When a Fe_Al center in aluminum nitride (AlN) (charge 0, spin 5/2, about C3v symmetry, nucleus: N with 3 Al at 1.88 to 1.89 Å and 1 Fe at 1.95 Å, 1.95 Å from the atom with the most spin, mean of 3 alike) is calculated with HSE06, the ¹⁴N principal hyperfine coupling constant (smallest in magnitude) is 2.79 MHz, the nitrogen-14 hyperfine interaction tensor eigenvalue with the middle absolute value is 2.91 MHz, the ¹⁴N HFC tensor principal value of greatest magnitude is 5.47 MHz and the core-polarization contribution to the ¹⁴N isotropic hyperfine coupling constant is -1.60 MHz.